formula, system, functional, remark, vibrational frequency in the harmonic approximation [1/cm]
(101) surface of α-cristobalite SiO2 with 4.9 Q³ silanols/nm², "band of the O-H stretch of hydrogen-bonded OH bonded to Si (one mode per cell) at the reacting site after the step O-SiMe3* + InMe3 → O-InMe2* + SiMe4 (earlier: SiMe3(NMe2) binds at O-H and loses NMe2 as HNMe2), lateral cell size 1.6 nm²", GGA-PBEsol, such values missed their lab check in r2SCAN+rVV10; another conformer than in r2SCAN+rVV10; the product may have lower forms, 3141